Calculated properties

When cubic Ta4C3O (space group Pm-3m) is calculated with TM, the density of electronic states g(E) within roughly 0.4 eV on either side of the Fermi level is 0.386 states/eV per atom.